Calculated properties

compound & space group & system & method & combined contribution of all calcium atoms to the net spin magnetisation [electrons] & combined contribution of all gallium atoms to the net spin magnetisation [electrons] & combined contribution of all oxygen atoms to the net spin magnetisation [electrons] & combined contribution of all titanium atoms to the net spin magnetisation [electrons] \\
\hline
beta-gallium sesquioxide & C2/m & Ca(Ga)-Ti(Ga), charge +1, spin 1/2, on the Ga site with 6 O at a mean 2.00 Å and the Ga site with 6 O at a mean 2.00 Å, about C1 symmetry & PBEsol on HSE06 geometries & 0.00 & -0.01 & 1.02 & 0.00 \\